SrZrAs2O8 (C2/m), Si substituting for As, 1 in 6; DFT-PBEsol; calculated maximum gap around the Fermi energy 3.521 eV; calculated occupied-unoccupied gap 0.124 eV
Li2SrSe2 (P-3m1); SG4; V/N 22.5 Å3/atom
TiCrC (R3m); DFT-PBEsol; calculated band gap 0.00 eV
SrVO3(010) surface (P2_1/m), 5.9 Å thick film; HLE17; magnetic moment 0.20 μB per atom
MgPt2Ga (P6_3/mmc), neutral point defect V_{Pt}, vs. pure elements, 32 atoms/cell; PET-OMat-S (machine-learned potential); E_form 1.25 eV
TiPd9Al2 (P4/mmm), point defect Pt_{Pd} (site 3 of 4), 1/36 substitution; DFT-PBEsol; energy of substitution -0.11 eV
SrMg2PtIn (I4mm); WC; average DOS within approximately ±0.2 eV of the Fermi level 0.535 states/eV per atom
Sc4PdNi3 (R-3m); PET-OMat-S (machine-learned potential); V/N 16.5 Å3/atom
LiYbPb(11-20) surface (P-6m2), 4.8 Å thick film; DFT-r2SCAN; electron work function 3.30 eV
purple plague (AuAl2) (Fm-3m), Ir substituting for Al, 1 in 16; r²SCAN+SOC; average DOS within approximately ±0.4 eV of the Fermi level 0.341 states/eV per atom
Y2Rh3GaGe4 (P-4m2), point defect In_{Ga}, 1/4 substitution; r²SCAN+rVV10+SOC (remark: doubtful: it includes the strain energy of another functional's geometry); energy of substitution 0.31 eV
SrSnS2 (Cm); DFT-PBEsol; V/N 25.5 Å3/atom
CdInPS(11-20) surface (R3m), 8.3 Å thick film; DFT-PBEsol; valence band maximum below the vacuum level 5.62 eV
Sn2TeSe6 (C2/m), sheet, 2 ML; r²SCAN+D3(BJ); valence band maximum below the vacuum level 5.69 eV
Au14ZnIn (P4/mmm), neutral point defect H_{i}, vs. pure elements, 32 atoms/cell; SevenNet-0 (machine-learned potential); E_form 0.57 eV
Ta4MnSi (P4/mcc); DFT-r2SCAN; formation energy per atom -0.23 eV per atom
Zr4IrRhCo2 (Amm2); BEEF-vdW; average DOS within approximately ±0.4 eV of the Fermi level 0.694 states/eV per atom; mixing energy relative to Zr2IrCo and Zr2RhCo in the Cmcm structure -0.408 meV/atom
Sc4As3Te (Cmmm), point defect I_{Te}, 1/4 substitution; DFT-HSE06; energy of substitution 1.19 eV
MgHfCuZn (F-43m), neutral Hf-on-Cu antisite, 32-atom cell, from the pure elements; DFT-PBEsol; E_form 1.87 eV
Ag3Br2Cl2(110) surface (P-1), 9.2 Å thick film; DFT-r2SCAN; electron work function 6.41 eV
ZrNbMoIr (F-43m), neutral Nb-on-Zr antisite, 32-atom cell; DFT-PBEsol; average DOS within approximately ±0.4 eV of the Fermi level 0.559 states/eV per atom
BiRhBr6 (C2), sheet, 2 ML; TM; valence band maximum below the vacuum level 6.33 eV
Cs2CdNiF6 (Fm-3m); DFT-r2SCAN (remark: not the ground state); Hill-averaged Poisson ratio 0.293; speed of sound (longitudinal, polycrystalline) 4.625 km/s; transverse acoustic velocity vT in polycrystalline form 2.502 km/s; Debye temperature (elastic) 329.3 K
ordered VSnS1.5Se2.5 (Cm), sheet, 1-layer; rVV10 (remark: doubtful); electron work function 5.78 eV